RPBE on r²SCAN geometries run on magnesium interstitial in amorphous TiB₂, relaxed from the largest voids, mean over sites (remark: not checked against measurements; a learned potential made the glass; the glass settled further at some sites; an estimate, as the glass settled further at some sites) finished: solution energy (against bulk Mg) = 0.36 eV
ωB97M-V//r²SCAN+rVV10 run on (01-12) face of α-AlF₃ after addition of one AlF₃ formula unit, reaction Al* + 3 F* + CH3COOH(g) → AlF2(CH3COO)(g) + HF(g) at the added Al atom (originally bonded to 5 F), 1.92 nm² cell (remark: r2SCAN+rVV10 missed its lab check on which materials etch) finished: overall reaction energy per atom removed = 2.84 eV
r²SCAN on HSE06 geometries run on gallium nitride (GaN), manganese-for-gallium substitution next to a nitrogen interstitial, charge 0, spin 5/2, about C1 symmetry, nucleus: Ga with 4 N at 1.93 to 1.96 Å, 3.1 Å from the atom with the most spin (remark: a state with opposed spins is lower; not HSE06's ground state; the isotropic part lacks core polarization; in a test radical the isotropic part was over 25% off the all-electron value) finished: isotropic ⁶⁹Ga hyperfine coupling a = 11.9 MHz, axial ⁶⁹Ga hyperfine coupling b (A∥ = a + 2b) = 0.81 MHz
HISS run on C on O's site with added H near the interface of amorphous Al2O3 on amorphous InGaZn4O7, 0.3 Å into the amorphous Al2O3 from interface 1 (remark: one site in one model; a metastable level in HSE06; includes a wider rearrangement of the stack; the same calculation in HSE06 missed its lab check) finished: transition level above valence band of amorphous InGaZn4O7 (+4/+3) = 1.41 eV
RPBE on PBEsol geometries run on Ag in Fm-3m, interstitial N at the 1/2⟨110⟩ edge dislocation, Burgers vector 1/2⟨110⟩, line along ⟨112⟩, glide plane (111), one defect per 9.9 Å of line (remark: the same calculation in r2SCAN missed its lab check) finished: binding energy to the dislocation (positive if they attract) = 0.24 eV
rev-vdW-DF2 run on NH₂/NH-terminated β-Si₃N₄(0001) (6.0 NH₂ nm⁻², 6.0 NH nm⁻²), band of the skeletal bend at Si bonded to C, N and two O (mixed with the skeletal bend at CH bonded to two C; the 3rd highest in wavenumber of 3 such; one mode per cell) at the reacting site after the step N-H* + SiPh(OMe)3 → N-SiPh(OMe)2* + MeOH, 1.5 nm² cell (remark: not checked against measurements; the product may have lower forms; less sure, as it couples to atoms that were held) finished: infrared intensity (per cell, field normal to the surface) = 9.2 km/mol
r²SCAN run on A-type lanthana, silicon-for-lanthanum substitution next to an oxygen monovacancy, charge +3, at a 4-fold site of O, 6-fold site of O and a 4-fold site of O, C1 symmetry finished: mean distance from Si to 4 O neighbours (for the defect's Si) = 1.666 Å, net spin moment = 0 μB
HSE06 ΔSCF on r²SCAN+rVV10 geometries run on ZnO(10-10) (wurtzite), fluorinated, 11.9 F per square nanometre, Mo atom (bonded to 2 O and 2 Cl, and to O and F of the surface) of intact adsorbed MoO2Cl2, coverage 0.75 per nm² (remark: not checked against measurements; the surface is metastable, as it has a lower form; partly dissociated, with a bond stretched by over 18%; at best metastable, as a reacted form is lower; a bond of the surface opens; less sure, as electrons probably drifted into a level that the hole pulls down; functionals disagree widely; less sure for a transition metal in a compound) finished: core-level Mo 3d5/2 binding-energy shift (relative to Mo bonded to 2 O and 2 Cl in gaseous MoO2Cl2) = -0.06 eV
DD-r²SCAN run on magnesium oxide (MgO), gold-for-magnesium substitution, net spin 2 μB at charge +1 and 1 μB at charge 0 (remark: the spin is unsure; such values missed their lab check) finished: vertical emission energy if radiative (electron capture at charge +1) = 3.74 eV, vertical photoionization energy (electron release from charge 0) = 6.55 eV, vertical emission energy if radiative (hole capture at charge 0) = 2.07 eV, vertical photoionization energy (hole release from charge +1) = 4.89 eV
harmonic transition-state theory on r²SCAN+rVV10//rev-vdW-DF2 run on reaction Ir(hfac)(CO)₂* → Ir(CF₃C(O)CC(CF₃)O)(CO)₂* + H* on Ir(111) precovered with 4.3 C₂H₅ per nm², 1.61 nm² cell, hfac: hexafluoroacetylacetonate (remark: the same calculation in rev-vdW-DF2 missed its lab check on clean surfaces' barriers; the barrier may be too high, as the path starts above the reactants' lowest state; may be too fast, as any rise to the separated fragments isn't counted) finished: log10 of the forward rate constant in s⁻¹ (200 °C) = -0.4, log10 of the forward rate constant in s⁻¹ (300 °C) = 1.9, log10 of the forward rate constant in s⁻¹ (400 °C) = 3.5
ωB97X-D3(BJ) run on first-order saddle point on the gas-phase ligand-exchange pathway from SiH₃OCH₃ + BH₃ to SiH₄ + BH₂OCH₃, singlet path finished: Si-O distance (breaking bond) = 2.09 Å, Si-O Mayer bond order (breaking bond) = 0.38, B-H distance (breaking bond) = 1.38 Å, B-H Mayer bond order (breaking bond) = 0.41, Si-H distance (forming bond) = 1.59 Å, Si-H Mayer bond order (forming bond) = 0.56
optB88-vdW//rev-vdW-DF2 run on reaction Mo(cyclo[CCHCHCHCH])(Cp)* → Mo(Cp)* + cyclo[CCHCHCHCH]* on Mo/Si-terminated tetragonal MoSi2(110) (remark: the same calculation in rev-vdW-DF2 missed its lab check; an adsorbate's ring lies on the surface, and has nearly left its metal; the saddle has no imaginary mode on a rigid slab) finished: activation barrier from the adsorbed reactant = 0.81 eV
HSE06 run on V_O filled by one H in amorphous In-Sn-O, In:Sn = 1:1 (remark: a learned potential made the glass; not checked against measurements) finished: standard deviation over sites of the reaction energy per H of filling the vacancy from H2 gas (charge 0 when empty and +1 when filled, Fermi level at the conduction band minimum) = 0.35 eV, standard deviation over sites of the reaction energy per H of filling the vacancy from H2 gas (charge +2 when empty and +1 when filled, Fermi level at the conduction band minimum) = 0.37 eV
PBE0-D3(BJ)//ωB97X-D3(BJ) run on gas-phase reaction Sc(OH)₂Cl + H₂O → Sc(OH)₃ + HCl (remark: the same calculation in ωB97M-V missed its lab check on transition metals' reaction enthalpies; a structure keeps a stray imaginary mode) finished: reaction enthalpy at 298 K = 53.0 kJ/mol
r²SCAN run on amorphous In-Ga-O with In:Ga = 2:1, O atom (bonded to 1 In and 2 Ga; to 2 In and 2 Ga without the defect; 2.84 Å from the defect) at an O vacancy holding one H (charge +1; as H on metal; the missing O was bonded to 1 In and 2 Ga; nearest metals Ga at 1.8 Å, Ga at 2.0 Å, In at 2.6 Å, In at 3.3 Å and In at 3.3 Å) (remark: such values missed their lab check; a learned potential made the glass) finished: quadrupole coupling C_Q of ¹⁷O = 4.08 MHz, field-gradient asymmetry η = 0.15
RPBE//rev-vdW-DF2 run on elementary step Si₂H₆* → 2 SiH₃* on a NiSi(111) slab exposing both Ni and Si and precovered with 2.6 PF₃/nm², 1.16 nm² cell (remark: the surface itself rearranges; the layer rearranges into a higher form than its reference, and a lower one may exist; any barrier to entering the layer is left out) finished: energy of the transition state relative to the gas-phase reactant = 1.52 eV
r²SCAN+rVV10 run on tellurobismuthite (bismuth telluride), yttrium-for-bismuth substitution finished: Bader charge of the Y atom (defect charge 0) = 1.86 e
r²SCAN run on amorphous In-Zn oxide (In:Zn = 1:2), Zn atom (bonded to 4 O; 1.89 Å from the defect) at an O vacancy (charge +2; the missing O was bonded to 2 In and 2 Zn; nearest metals Zn at 1.9 Å, In at 1.9 Å, Zn at 2.0 Å, In at 2.5 Å and Zn at 3.0 Å) (remark: such values missed their lab check; a learned potential made the glass) finished: quadrupole coupling C_Q of ⁶⁷Zn = -18.6 MHz, field-gradient asymmetry η = 0.30
rev-vdW-DF2 run on Al(CH3)2F adsorbed on Al-terminated Ni2Al3(10-11) (remark: this method missed its lab check on binding energies) finished: harmonic free energy of adsorption at 10 Pa (200 °C) = -0.42 eV, harmonic free energy of adsorption at 10 Pa (300 °C) = -0.16 eV, harmonic free energy of adsorption at 10 Pa (400 °C) = 0.10 eV
HSE06 run on tetragonal germania, cadmium-for-germanium substitution, charge -1, spin 1/2, about D2h symmetry, nucleus: Ge with 6 O at 1.87 to 1.91 Å, 5.76 Å from the atom with the most spin, mean of 2 alike (remark: the isotropic part lacks core polarization) finished: principal ⁷³Ge hyperfine value (smallest in size) = 1.14 MHz, principal ⁷³Ge hyperfine value (middle in size) = 1.19 MHz, principal ⁷³Ge hyperfine value (largest in size) = 1.21 MHz
r²SCAN+rVV10 run on SiO₂(101) (α-cristobalite, 4.9 single silanols/nm²), band of the antisymmetric deformation of CH3 bonded to C (2 modes per cell) at the reacting site after the step O-H* + SiMe3(OEt) → O-SiMe2(OEt)* + CH4, 1.6 nm² cell (remark: not checked against measurements; the product may have lower forms) finished: infrared intensity (per cell, field normal to the surface) = 2.7 km/mol
r²SCAN+rVV10//rev-vdW-DF2 run on CH₃OH(a) → CH₃O(a) + H(a) on the Ru(10-15) surface with a preadsorbed oxygen density of 8.9 atoms/nm², 1.35 nm² cell (remark: not checked against measurements; the layer rearranges into a higher form than its reference, and a lower one may exist; the search may have missed a lower arrangement of the layer) finished: reaction energy (each species adsorbed separately) = 0.31 eV
RPBE//rev-vdW-DF2 run on the reaction SiH2I2* → SiHI2* + H* on Si-terminated IrSi(011) (axes b < a < c) precovered with 4.4 PF3 per nm², 1.57 nm² cell (remark: not checked against measurements; an adsorbed state may be short-lived) finished: reaction energy (each species adsorbed separately) = 1.42 eV
r²SCAN+rVV10 run on single Co adatom on the Mo(110) surface whose outermost layer is one-quarter Pb (remark: the added element's arrangement is assumed) finished: distance to the nearest Mo atom (at the easiest hop's saddle) = 2.35 Å, height above the clean surface's outermost atom (at the easiest hop's saddle) = 1.46 Å, Bader charge (at the easiest hop's saddle) = 0.03 e, magnitude of its Hirshfeld spin moment (at the easiest hop's saddle) = 2.08 μB
r²SCAN+rVV10 on rev-vdW-DF2 geometries run on ZrO₂(001) (monoclinic, clean surface), ordered monolayer of the alcohol C12H26O (R-OH → RO* + H*, R = dodecyl, H* on a surface anion), 2.48 molecules per nm², 2 per cell (remark: not checked against measurements; the surface may rebuild to a lower form; includes a rearrangement of the surface) finished: reaction energy per molecule (from the uncoated surface and the gas, negative if favourable) = -3.07 eV
r²SCAN run on diamond-cubic Ge in Fd-3m, N on Ge's site next to interstitial O, at the measured lattice, charge +1, Cs symmetry, local vibrational mode: the 4th highest of 5, shared by the defect's O and N finished: isotope shift of the harmonic wavenumber (¹⁸O in place of ¹⁶O at the defect's O) = -4.0 cm-1, isotope shift of the harmonic wavenumber (¹⁵N in place of ¹⁴N at the defect's N) = -9.1 cm-1
optB88-vdW//rev-vdW-DF2 run on the reaction SiH3CH3* → CH3* + SiH3* on Si-terminated MnP-type RhSi(011) (axes b < a < c) precovered with 4.4 CH2CHCH2 per nm², 1.58 nm² cell (remark: the same calculation in rev-vdW-DF2 missed its lab check on clean surfaces' barriers; the barrier may be too high, as the path starts above the reactants' lowest state; the layer rearranges into a higher form than its reference, and a lower one may exist; it binds differently on the clean surface) finished: energy of the transition state less that on the clean surface, both relative to the gas = 2.75 eV
r²SCAN+rVV10 run on CF₂ on chlorinated α-Al₂O₃(0001) exposing 5.1 terminal Cl and 5.1 bridging OH per 100 Å², coverage 0.73 per nm², intact (remark: at best metastable, as a reacted form is lower in r2SCAN+rVV10; a bond of the surface opens) finished: net Bader charge on the adsorbate = -0.24 e, vacuum level shift on adsorption = 0.15 eV
HSE06 run on silicon (Si), substitutional gold dopant next to a substitutional germanium dopant, charge +1, spin 1, about Cs symmetry, nucleus: Si with 4 Si at 2.34 to 2.36 Å, 3.88 Å from the atom with the most spin, mean of 2 alike (remark: the ground state is unsure) finished: net spin on the atom (in its Voronoi cell) = 0.039 electrons, net s spin on the atom (in its PAW sphere) = 0.001 electrons, net p spin on the atom (in its PAW sphere) = 0.012 electrons, net d spin on the atom (in its PAW sphere) = 0.004 electrons
r²SCAN run on non-crystalline In–Ga–Zn oxide with [In]:[Ga]:[Zn] = 5:1:6, O atom (bonded to 1 In, 1 Ga and 1 Zn; 2.97 Å from the defect) at an O vacancy with one H 2.1 Å away (charge -1; as H on metal; the missing O was bonded to 2 In and 2 Zn; the metals nearest to the vacant site are In at 1.4 Å, Zn at 2.2 Å, Zn at 2.6 Å, Zn at 2.7 Å and In at 2.7 Å) (remark: not checked against measurements; a learned potential made the glass; the structure isn't a minimum in HSE06; it may ionize in a larger cell; metals trap two of the electrons, and in HSE06 such forms are almost never as stable as charge +1; without the cell's charged background, about 0.2 eV higher per unit of positive charge; with the core hole its sign may differ) finished: initial-state O 1s binding-energy shift (relative to its element's mean in the defect-free film) = 0.39 eV, initial-state O 1s binding-energy shift (relative to the same atom without the defect) = -0.05 eV
optB88-vdW//rev-vdW-DF2 run on the reaction Co(tmeda)Cl2* → CoCl2* + tmeda* on Si-terminated CoSi2(111), tmeda: tetramethylethylenediamine (remark: this method puts whole depositions too far uphill) finished: reaction energy (each species adsorbed separately) = -0.55 eV
harmonic transition-state theory on r²SCAN+rVV10//rev-vdW-DF2 run on Si₃H₈* → SiH₃SiHSiH₃* + H* on Mo₃Si(110), Si-terminated, 3.7 PF₃ nm⁻² precoverage, 1.35 nm² cell (remark: the same calculation in rev-vdW-DF2 missed its lab check on clean surfaces' barriers; the barrier may be too high, as the path starts above the reactants' lowest state; the layer rearranges into a higher form than its reference, and a lower one may exist) finished: log10 of the reaction probability per collision from the gas (300 °C, if the layer doesn't block it) = -0.5